Computed values

When CaCoNi3O8 (R-3m, rhombohedral) is calculated with DFT (PBEsol), the formation energy is -1.27 eV/atom.

We ran r2SCAN meta-GGA on CoCu3Ni2Sn6 (P3m1, trigonal) and found that its formation energy is -0.05 eV/atom.

We ran DFT (PBEsol) on InAl4BAs6 (Cm) and found that its formation energy is -0.19 eV/atom.

We ran MACE-MPA-0 (machine-learned potential) on Ir8Ta (I4/mmm, tetragonal) and found that its formation energy is -0.24 eV/atom.